{"formula": "AlN (aluminum nitride)", "case": "Mo substitutional on Al (Mo_{Al}), charge +1, spin 1, about C3v symmetry, nucleus: N with 3 Al at 1.91 Å and 1 Mo at 2.06 Å, 2.06 Å from the atom with the most spin", "xc": "HSE06", "p contribution to the site's PAW-sphere spin magnetisation [electrons]": 0.025}
{"formula": "monoclinic zirconium dioxide", "case": "Si–vacancy defect pair (Si_{Zr}–V_{O}), charge +1, spin 1/2, on the O site with 3 Zr at a mean 2.09 Å, about C1 symmetry, nucleus: O with 4 Zr at 2.16 to 2.35 Å, 5.96 Å from the atom with the most spin", "xc": "HSE06", "remark": "this charge is never the stable one", "p contribution to the site's PAW-sphere spin magnetisation [electrons]": 0.005}
{"formula": "GaN (gallium nitride)", "case": "Pd substitutional on Ga (Pd_{Ga}), charge +1, spin 1, about C3v symmetry, nucleus: N with 3 Ga at 1.94 to 1.98 Å and 1 Pd at 2.06 Å, 2.06 Å from the atom with the most spin, mean of 3 alike", "xc": "HSE06", "p contribution to the site's PAW-sphere spin magnetisation [electrons]": 0.228}
{"formula": "theta-aluminum oxide", "case": "Hf substitutional on Al (Hf_{Al}), charge 0, spin 1/2, on the Al site with 6 O at a mean 1.93 Å, about Cs symmetry, nucleus: O with 3 Al at 1.75 to 1.88 Å, 3.43 Å from the atom with the most spin", "xc": "HSE06", "p contribution to the site's PAW-sphere spin magnetisation [electrons]": 0.011}
{"formula": "quartz (silica)", "sg": "P3221", "case": "Mg–Cu defect pair (Mg_{Si}–Cu_{i}), charge +2, spin 3/2, about C1 symmetry, nucleus: O with 1 Si at 1.68 Å and 1 Mg at 1.95 Å, with the most spin", "xc": "HSE06", "p contribution to the site's PAW-sphere spin magnetisation [electrons]": 0.679}
{"formula": "rutile TiO2", "sg": "P42/mnm", "case": "W on Ti's site, charge 0, spin 1, about Cs symmetry, nucleus: O with 3 Ti at 1.88 to 2.03 Å, 2.03 Å from the atom with the most spin", "xc": "HSE06", "p contribution to the site's PAW-sphere spin magnetisation [electrons]": -0.007}
{"formula": "ZnO (zinc oxide)", "case": "Ag–vacancy defect pair (Ag_{Zn}–V_{Zn}), charge +1, spin 1, about C1 symmetry, nucleus: O with 3 Zn at 1.92 to 1.93 Å, 3.45 Å from the atom with the most spin", "xc": "HSE06", "remark": "the ground state is unsure", "p contribution to the site's PAW-sphere spin magnetisation [electrons]": 0.054}
{"formula": "ferroelectric orthorhombic hafnia", "case": "Mg–Si defect pair (Mg_{Hf}–Si_{Hf}), charge -3, spin 1/2, about C1 symmetry, nucleus: O with 3 Hf at 2.07 to 2.14 Å, 2.72 Å from the atom with the most spin", "xc": "HSE06", "remark": "the electron may be partly the host's own", "p contribution to the site's PAW-sphere spin magnetisation [electrons]": 0.017}
{"formula": "HfZrO4", "sg": "Pc", "case": "Ga on Hf's site next to Y on Hf's site, polar orthorhombic phase, Hf and Zr in alternate (001) planes, charge -1, spin 1/2, about C1 symmetry, nucleus: O with 1 Hf at 2.05 Å, 1 Ga at 2.10 Å, 1 Zr at 2.19 Å and 1 O at 2.33 Å, 2.33 Å from the atom with the most spin", "xc": "HSE06", "remark": "a lower, rearranged state exists", "p contribution to the site's PAW-sphere spin magnetisation [electrons]": 0.242}
{"formula": "MgO (magnesium oxide)", "case": "Li–N defect pair (Li_{Mg}–N_{O}), charge +3, spin 1/2, about Cs symmetry, nucleus: N with 2 O at 1.36 Å, 1 Li at 1.86 Å and 3 Mg at 2.34 to 2.46 Å, part of the defect and with the most spin", "xc": "HSE06", "p contribution to the site's PAW-sphere spin magnetisation [electrons]": 0.455}
{"formula": "bixbyite In2O3", "sg": "Ia-3", "case": "N on O's site, charge +2, spin 1/2, about C1 symmetry, nucleus: O with 4 In at 2.09 to 2.29 Å, 3.23 Å from the atom with the most spin", "xc": "HSE06", "p contribution to the site's PAW-sphere spin magnetisation [electrons]": 0.023}
{"formula": "rutile germania", "sg": "P42/mnm", "case": "Al–Ga defect pair (Al_{Ge}–Ga_{Ge}), charge 0, spin 1, about Cs symmetry, nucleus: O with 3 Ge at 1.89 to 1.90 Å, 4.91 Å from the atom with the most spin, mean of 2 alike", "xc": "HSE06", "p contribution to the site's PAW-sphere spin magnetisation [electrons]": 0.027}
{"formula": "bixbyite yttria", "case": "Bi substitutional on Y (Bi_{Y}), charge -3, spin 1/2, on the Y site with 6 O at a mean 2.28 Å, about C1 symmetry, nucleus: O with 3 Y at 2.13 to 2.37 Å and 1 Bi at 2.41 Å, 2.41 Å from the atom with the most spin", "xc": "HSE06", "remark": "this charge is never the stable one", "p contribution to the site's PAW-sphere spin magnetisation [electrons]": 0.044}
{"formula": "h-BN", "sg": "P63/mmc", "case": "Mg on B's site next to interstitial H, at the measured lattice, charge -1, spin 1/2, about Cs symmetry, nucleus: N with 3 B at 1.43 to 1.48 Å, 1.48 Å from the atom with the most spin, mean of 2 alike", "xc": "HSE06", "remark": "this charge is never the stable one", "p contribution to the site's PAW-sphere spin magnetisation [electrons]": 0.017}
{"formula": "rutile SnO2", "sg": "P42/mnm", "case": "Al on Sn's site next to Al on Sn's site, charge 0, spin 1, about C1 symmetry, nucleus: O with 2 Al at 2.12 to 2.17 Å and 1 Sn at 2.21 Å, with the most spin", "xc": "HSE06", "p contribution to the site's PAW-sphere spin magnetisation [electrons]": 0.727}
{"formula": "monoclinic gallium(III) oxide", "case": "Be–Ca defect pair (Be_{Ga}–Ca_{Ga}), charge -1, spin 1/2, on the Ga site with 4 O at a mean 1.84 Å and the Ga site with 6 O at a mean 2.00 Å, about C1 symmetry, nucleus: O with 1 Be at 1.63 Å and 2 Ga at 1.84 to 1.93 Å, 2.41 Å from the atom with the most spin", "xc": "HSE06", "p contribution to the site's PAW-sphere spin magnetisation [electrons]": 0.091}